| formula | symmetry | case | functional | remark | result |
|---|---|---|---|---|---|
| Y2Pt2Sn | P4/mbm | - | MACE-MPA-0 (machine-learned potential) | - | volume 22.4 Å³ per atom |
| KNaTl2O2 (010) surface | Cm, no. 8 | thickness t = 5.3 Å | r2SCAN meta-GGA | - | surface energy 0.42 J/m² |
| La6Ir2PtNi | R3 | - | r2SCAN meta-GGA | - | lattice constant a 7.208 Å; lattice constant c 19.89 Å |
| NaGaGeO4 | I-4, no. 82 | neutral vacant germanium site, calculated in a cell of 35 atoms | HSE06 hybrid DFT | - | mean outward shift of the defect site's first shell of neighbours 0.201 Å; largest shift of a host atom 0.444 Å |
| ZrTa2MoS8 | Pmm2 | neutral Mo-on-Ta antisite (site 2 of 2), 24-atom cell | r2SCAN+rVV10 | doubtful | density of states within about 0.4 eV of the Fermi level 0.267 states/eV per atom; net spin moment of the cell 2.017 μB |
| RbSnInCl6 | P312, no. 149 | - | PET-OMAD-S (machine-learned potential) | - | shear modulus (Hill average) 3.61 GPa; Young's modulus (Hill average) 9.93 GPa; elastic constant C11 24.95 GPa; elastic constant C12 19.35 GPa; elastic constant C13 9.90 GPa; elastic constant C33 11.41 GPa |
| K2GeSe3 | P-1 | - | r2SCAN meta-GGA | - | lattice constant a 6.899 Å; lattice constant b 7.474 Å; lattice constant c 8.599 Å |
| SrAuP | P-6m2 | (11-20) surface, 8.6 Å film | HSE06 hybrid DFT | - | ionization potential 3.73 eV |
| Po2Bi2S | R-3m, no. 166 | 2D sheet, 1L | rev-vdW-DF2 | - | ionization potential 5.11 eV |
| CoAl2TeO8 (010) surface | Cmmm, no. 65 | thickness t = 9.5 Å | GGA-PBEsol | - | density of states within about 0.2 eV of the Fermi level 0.279 states/eV per atom; spin polarisation near the Fermi level -98.69 %; largest spin moment on one atom 0.799 μB |
| ZrGe2O6 (10-11) surface | P-31m, no. 162 | thickness t = 12.4 Å | DFT-LDA | - | calculated band gap 3.17 eV |
| Sc3PdAl3Si2 (10-10) surface | P-62m, no. 189 | thickness t = 5.7 Å | r2SCAN+D3(BJ) | - | density of states within about 0.2 eV of the Fermi level 0.359 states/eV per atom |
| BaGaGeSb3 | P21/m, no. 11 | - | GGA-PBEsol | doubtful: it relaxed to a cell whose proportions differ from the given one's by over 8% | formation energy -0.29 eV per atom |
| LaN2 (110) surface | Fm-3m, no. 225 | thickness t = 4.1 Å | r2SCAN meta-GGA | - | mean distance to the nearest neighbour 1.635 Å; distance between the film's outermost nuclei 1.846 Å; shortest distance between two atoms 1.285 Å |
| NbNi5 | F-43m, no. 216 | gold on the nickel site (16-fold site), dopant: Au, 20% | r2SCAN meta-GGA | - | lattice constant a 6.682 Å; mean distance from the doped site to its 16 nearest neighbours 2.801 Å; change in volume per atom 7.188 % |
| BaIrGaO6 | P312, no. 149 | neutral interstitial hydrogen atom, calculated in a cell of 27 atoms | r2SCAN meta-GGA | - | density of states within about 0.4 eV of the Fermi level 0.497 states/eV per atom |
| Cs2AgAuCl6 | I4/mmm | (100) surface, 14.4 Å film | DFT-LDA | - | electron affinity 5.22 eV |
| BaHfS3 | Cmcm | - | GGA-PBEsol | without LO-TO splitting | highest zone-center phonon frequency 326 cm⁻¹ |
| BaAsF | Cmcm | (001) surface, 10.8 Å film | optPBE-vdW | - | density of states within about 0.2 eV of the Fermi level 0.174 states/eV per atom |
| Fe3CoNi6 (010) surface | P21/m, no. 11 | thickness t = 4.0 Å | MEAM (force field) | - | surface energy 1.87 J/m² |
| Ti4SiBi2 | I4/mcm, no. 140 | - | r2SCAN+SOC | - | density of states within about 0.4 eV of the Fermi level 0.963 states/eV per atom |
| LaY4Al2 | R-3m | - | SevenNet-l3i5 (machine-learned potential) | - | volume 28.2 Å³ per atom |
| In2Al3P5 | C2, no. 5 | cadmium on the indium site, sublattice concentration 1/6 | MS0 | doubtful: it includes the strain energy of another functional's geometry | substitution energy 1.53 eV |
| Sr5N2SeS | Cm | - | r2SCAN meta-GGA | - | formation energy -1.40 eV per atom |